Computed values

We ran r2SCAN+U+rVV10 on MoSeF7 (P-1, No. 2) and found that its theoretical density is 3.69 g/cc and its formation energy ΔEcp relative to the most competing phases is 30 meV per atom.
We ran r²SCAN on MnTe2 (P-3m1, No. 164) and found that its magnetization M is 1.0 Bohr magnetons per atom.